Simulation summary

DFT-PBEsol run on AuIn5 in P4/mmm finished: electronic DOS in a window of about ±0.2 eV centered on the Fermi energy = 0.411 states/eV per atom
r²SCAN+rVV10 run on TiTe2 (titanium(IV) telluride) in P6_3/mmc finished: electronic DOS in a window of about ±0.2 eV centered on the Fermi energy = 0.569 states/eV per atom
WC run on Sc3AlC in P6_3/mmc, on the lattice of Sc3AlO finished: electronic DOS in a window of about ±0.2 eV centered on the Fermi energy = 0.357 states/eV per atom
DFT-PBEsol run on V2PdN in P63/mmc, on the lattice of Ti2PdN finished: electronic DOS in a window of about ±0.2 eV centered on the Fermi energy = 0.707 states/eV per atom
GAM run on Ca3AgGa2 in P4/mmm finished: electronic DOS in a window of about ±0.2 eV centered on the Fermi energy = 0.533 states/eV per atom
optB86b-vdW run on TiNiCuAl in F-43m finished: electronic DOS in a window of about ±0.2 eV centered on the Fermi energy = 0.519 states/eV per atom, mean Fermi velocity ⟨v_F⟩ = 3.127 10⁵ m/s, G_VRH = 64.05 GPa, modulus of elasticity (Hill average) = 169.0 GPa, single-crystal elastic constant C11 = 198.6 GPa, single-crystal elastic constant C12 = 135.1 GPa
LDA (VWN) run on Mo2RuRh3Si2 in I4mm finished: electronic DOS in a window of about ±0.2 eV centered on the Fermi energy = 0.482 states/eV per atom
DFT-PBEsol run on CaSrGaSi in Amm2 finished: electronic DOS in a window of about ±0.2 eV centered on the Fermi energy = 0.385 states/eV per atom, G_VRH = 30.51 GPa, modulus of elasticity (Hill average) = 73.93 GPa, orientationally averaged unscreened plasma frequency = 2.304 eV, orientationally averaged ρλ figure of merit = 37.14 10⁻¹⁶ Ω m², Poisson's ratio ν_H in the Hill approximation = 0.211
DFT-PBEsol run on Co3CuAl2 in P4mm finished: electronic DOS in a window of about ±0.2 eV centered on the Fermi energy = 0.688 states/eV per atom, spin polarization around the Fermi energy = -32.11 %, G_VRH = 87.90 GPa, modulus of elasticity (Hill average) = 227.4 GPa, single-crystal elastic constant C11 = 256.0 GPa, single-crystal elastic constant C12 = 136.9 GPa
r²SCAN+D3(BJ) run on Nb5Ga in P2/m, +1.5% uniaxial strain along [100] finished: electronic DOS in a window of about ±0.2 eV centered on the Fermi energy = 0.814 states/eV per atom
v2-sregTM run on TaZr2 in Cmmm finished: electronic DOS in a window of about ±0.2 eV centered on the Fermi energy = 1.798 states/eV per atom
r²SCAN+D3(BJ)-ATM+SOC run on Au3Zn2Al in Cmmm finished: electronic DOS in a window of about ±0.2 eV centered on the Fermi energy = 0.208 states/eV per atom
DFT-PBEsol run on D03 Cu3Al, +2% uniaxial strain along [001] finished: electronic DOS in a window of about ±0.2 eV centered on the Fermi energy = 0.266 states/eV per atom, mean Fermi velocity ⟨v_F⟩ = 11.79 10⁵ m/s
mBEEF run on α-yttrium trialuminide finished: electronic DOS in a window of about ±0.2 eV centered on the Fermi energy = 0.325 states/eV per atom
r²SCAN+rVV10 run on Cu5SbTe2 in I4/mmm, on the lattice of Ni5SbTe2 finished: electronic DOS in a window of about ±0.2 eV centered on the Fermi energy = 0.290 states/eV per atom
WC run on MgYAlGe2 in P3m1 finished: electronic DOS in a window of about ±0.2 eV centered on the Fermi energy = 0.171 states/eV per atom
AM05 run on VWB2 in Amm2, at 10 GPa finished: electronic DOS in a window of about ±0.2 eV centered on the Fermi energy = 0.421 states/eV per atom, mean Fermi velocity ⟨v_F⟩ = 4.978 10⁵ m/s
DFT (r2SCAN) run on MgPtAgIn in F-43m, on the lattice of MgPtCuIn finished: electronic DOS in a window of about ±0.2 eV centered on the Fermi energy = 0.263 states/eV per atom, mean Fermi velocity ⟨v_F⟩ = 12.64 10⁵ m/s, orientationally averaged unscreened plasma frequency = 8.234 eV, orientationally averaged ρλ figure of merit = 9.230 10⁻¹⁶ Ω m²
OFR2 run on Ti2MoNi in P4/mmm finished: electronic DOS in a window of about ±0.2 eV centered on the Fermi energy = 0.905 states/eV per atom, mean Fermi velocity ⟨v_F⟩ = 3.048 10⁵ m/s
DFT-PBEsol run on In4GaAsBi4 in R3m finished: electronic DOS in a window of about ±0.2 eV centered on the Fermi energy = 0.121 states/eV per atom, G_VRH = 15.81 GPa, modulus of elasticity (Hill average) = 41.84 GPa, single-crystal elastic constant C11 = 62.32 GPa, single-crystal elastic constant C12 = 29.36 GPa, single-crystal elastic constant C13 = 25.66 GPa
r²SCAN+rVV10 run on MnPtNi4 in Cmmm, +1.5% uniaxial strain along [100], other dimensions held finished: electronic DOS in a window of about ±0.2 eV centered on the Fermi energy = 0.737 states/eV per atom, spin polarization around the Fermi energy = -50.73 %, highest spin moment of any atom = 3.834 μ_B
rSCAN run on TaMoW2 in Fm-3m, on the lattice of TaNbW2 finished: electronic DOS in a window of about ±0.2 eV centered on the Fermi energy = 0.380 states/eV per atom, mean Fermi velocity ⟨v_F⟩ = 7.846 10⁵ m/s
PBEsol+SOC run on V2MoFe in Fm-3m finished: electronic DOS in a window of about ±0.2 eV centered on the Fermi energy = 0.589 states/eV per atom
DFT (LDA) run on IrCd2 in Fm-3m finished: electronic DOS in a window of about ±0.2 eV centered on the Fermi energy = 0.378 states/eV per atom, mean Fermi velocity ⟨v_F⟩ = 6.683 10⁵ m/s
hybrid DFT (HSE06) run on Zr3Cu in P4/mmm finished: electronic DOS in a window of about ±0.2 eV centered on the Fermi energy = 0.531 states/eV per atom
DFT (LDA) run on AuNi in Pm-3m finished: electronic DOS in a window of about ±0.2 eV centered on the Fermi energy = 1.202 states/eV per atom, mean Fermi velocity ⟨v_F⟩ = 2.831 10⁵ m/s
r²SCAN+SOC run on Co2GaGe in Fm-3m, +3% biaxial strain in the (001) plane finished: electronic DOS in a window of about ±0.2 eV centered on the Fermi energy = 0.329 states/eV per atom, highest spin moment of any atom = 0.834 μ_B, maximum absolute site-resolved orbital moment m_orb = 0.028 μ_B
SCAN run on NbRh2 in Fd-3m finished: electronic DOS in a window of about ±0.2 eV centered on the Fermi energy = 1.368 states/eV per atom
WC run on CaHfGa in P4/nmm finished: electronic DOS in a window of about ±0.2 eV centered on the Fermi energy = 0.810 states/eV per atom
DFT-PBEsol run on WSi in P4/nmm finished: electronic DOS in a window of about ±0.2 eV centered on the Fermi energy = 0.235 states/eV per atom, mean Fermi velocity ⟨v_F⟩ = 4.793 10⁵ m/s
DFT-PBEsol run on Ga3Al5 in Cmmm finished: electronic DOS in a window of about ±0.2 eV centered on the Fermi energy = 0.406 states/eV per atom
BLYP run on Ti6BSi2 in P-62m finished: electronic DOS in a window of about ±0.2 eV centered on the Fermi energy = 0.796 states/eV per atom